[r²SCAN] manganese hafnium arsenide MnHfAs2 (P-3m1, No. 164), neutral hafnium vacancy defect, 32-atom simulation cell, with respect to the elemental phases: formation energy = 2.45 eV
[GGA-PBEsol] GeSi9C2 (Pmm2, No. 25), neutral silicon vacancy defect (site 6 of 9), 48-atom simulation cell, with respect to the elemental phases: formation energy = 1.73 eV
[optPBE-vdW] Co8Ge5Si3 (R3, No. 146), neutral silicon-on-germanium antisite defect (site 3 of 3), 32-atom simulation cell, with respect to the elemental phases (remark: doubtful: it includes the strain energy of another functional's geometry): formation energy = -0.83 eV
[GGA-PBEsol] yttrium rhodium tin silicide Y3Rh9Sn3Si2 (P-62m, No. 189), neutral rhodium vacancy defect (12-fold site), 34-atom simulation cell, with respect to the elemental phases: formation energy = 2.29 eV